## monoclinic hafnia, interstitial Ru atom (Ru_i), M_tot = 2 μ_B at q = +2, M_tot = 1 μ_B at q = +1
hybrid DFT (HSE06) results
remark: the spin is unsure; the host also self-traps holes; such values missed their lab check
PL FWHM (0 K, hole capture, initial charge +1): 0.51 eV

## gas-phase reaction AlMe2(NHEt) → AlMe2(NH2) + C2H4
ωB97M(2)//PBE0-D3(BJ) results
remark: not checked against measurements
enthalpy of reaction at 298 K: 63.8 kJ/mol

## a-In-Ga-O (cation ratio In:Ga = 2:1), In atom (neighbours O at 2.12, 2.13, 2.18, 2.22 and 2.28 Å; H at 1.95 Å; nearest metal Ga at 2.95 Å; 1.95 Å from the defect) at an O vacancy holding two H (charge 0; as two H on metals; the missing O was bonded to 4 In; nearest metals In at 2.1 Å, In at 2.2 Å, In at 2.6 Å, In at 2.6 Å and In at 3.5 Å)
DFT (r2SCAN) results
remark: not checked against measurements; a learned potential made the glass; with the core hole its sign may differ
In 1s binding energy shift without final-state effects, relative to the In average in the defect-free film: 0.37 eV
defect-induced initial-state shift in the In 1s binding energy of the same atom: 0.16 eV

## a free-standing (011) film of 3 cation layers cut from monoclinic (P21/c) ZrO2, bare
one-shot HSE06 on r2SCAN+rVV10 orbitals and geometries results
remark: not checked against measurements; the k-mesh can miss a band edge
E_vac − E_CBM(bulk) at the surface with the higher vacuum level: 2.50 eV
E_vac − E_CBM(bulk) at the face with the lower vacuum level: 1.86 eV